First-principles data

Formula; Method; Density [g/cm³]; Number density [atoms/nm³]; Mean coordination of the cations
a-Si0.48Sr0.47Ti0.05O0.781N0.499; a learned potential; 3.722; 66.767; 5.343